Task: estimate the DFT (PBEsol) result for InBiS2 (C2/m).
Answer: DOS within ~0.2 eV of EF 0.143 states/eV per atom

Task: estimate the DFT (PBEsol) result for monoclinic ordered NbSe0.5S0.5 (No. 8) (biaxially strained by +1% in the (001) plane).
Answer: DOS within ~0.4 eV of EF 0.643 states/eV per atom, energy difference ΔE with respect to the unstrained lattice 3.042 meV per atom and half-trace of the in-plane stress tensor (compression negative) 3.263 GPa

Task: estimate the DFT (PBEsol) result for NaCl-type SnSe (biaxially strained by +0.75% in the (111) plane).
Answer: energy difference ΔE with respect to the unstrained lattice 0.685 meV per atom and half-trace of the in-plane stress tensor (compression negative) 0.573 GPa

Q: What does DFT (PBEsol) give for tetragonal K2SCl4Br2 (No. 139)?
A: The static εr is 11.6.

Task: estimate the DFT (PBEsol) result for orthorhombic cesium manganese fluoride Cs2MnF4 (No. 69).
Answer: volume per atom 19.4 A^3/atom

Task: estimate the r2SCAN meta-GGA result for ZnAl2O4 spinel (Fd-3m).
Answer: calculated energy band gap 4.74 eV

Q: What does r2SCAN meta-GGA give for CuAgGaBO4 (I-4)?
A: The mass density is 6.273 g/cm^3, the mean nearest-neighbour distance is 1.725 Å, the cell length a is 4.776 Å, the c lattice constant is 7.333 Å and the mean Cu-site bond distance (CN = 4) is 2.145 Å.

Q: What does OFR2 give for Ni6SiGe (P4/mmm) (-1% uniaxial strain along [100])?
A: The energy difference ΔE with respect to the unstrained lattice is 0.879 meV per atom and the uniaxial stress (tension positive) is -2.327 GPa.

Task: estimate the HSE06 hybrid DFT result for Si2CN4 (Aea2) (+0.5% uniaxial strain along [010]).
Answer: calculated minimum vertical band gap 5.850 eV, energy difference ΔE with respect to the unstrained lattice 0.386 meV per atom and uniaxial stress (tension positive) 1.905 GPa

Q: What does r²SCANh give for B8 BaO?
A: The calculated minimum vertical band gap is 3.672 eV.
Experiment gives BaO (NaCl type, Fm-3m) a smallest direct gap of 3.98 eV (single crystal, 2 K, direct gap at X point).

Task: estimate the N12 result for monoclinic ordered LaZnAl0.75In0.25 (No. 6).
Answer: DOS within ~0.4 eV of EF 0.684 states/eV per atom

Task: estimate the HSE06 hybrid DFT result for 36H-SiC (biaxially strained by -0.75% in the (0001) plane).
Answer: conduction-band effective mass 0.49 m_e
Experiment gives unstrained SiC (6H, P63mc) an electron mass of 0.69 m_e.

Q: What does rev-vdW-DF2 give for triclinic Cd3PbSe2S2 (No. 1) (P1 atomic arrangement with 68% mixed pairs) (remark: doubtful: it includes the strain energy of another functional's geometry)?
A: The formation enthalpy is -0.55 eV per atom.

Task: estimate the DFT (PBEsol) result for Ba2VInAl2S8 (P-42m) (remark: doubtful: the gap is so narrow that the bands may be inverted).
Answer: mh* (harmonic average over directions) 0.915 m_e

Q: What does DFT (PBEsol) give for NbIr3 (P63/mmc)?
A: The DOS within ~0.2 eV of EF is 0.372 states/eV per atom, the G_Hill is 206.6 GPa, the modulus of elasticity (Hill average) is 516.9 GPa, the elastic constant C11 is 636.4 GPa, the elastic constant C12 is 205.8 GPa and the elastic constant C13 is 183.2 GPa.

Task: estimate the HSE06 hybrid DFT result for tetragonal intermetallic Ti2RuNiBi2 (No. 122) (biaxially strained by +1.6% in the (001) plane).
Answer: ε⊥ (normal to the (001) plane) -1.333 %